First-principles data

r²SCAN on HSE06 geometries run on MgO (Fm-3m), B on Mg's site next to Ti on Mg's site, charge +1, spin 1, about C1 symmetry, nucleus: Ti with 6 O at 2.08 to 2.25 Å, part of the defect and with the most spin (remark: not checked against measurements) finished: quadrupole coupling eQVzz/h of ⁴⁷Ti = -19.9 MHz
HSE06 hybrid DFT run on rutile (TiO2), Tc dopant on a Ti site, charge -1, spin 1, about D2h symmetry, nucleus: Ti with 6 O at 1.86 to 2.05 Å, 2.84 Å from the atom with the most spin, mean of 2 alike (remark: not checked against measurements) finished: quadrupole coupling eQVzz/h of ⁴⁷Ti = 16.8 MHz, field-gradient asymmetry η = 0.68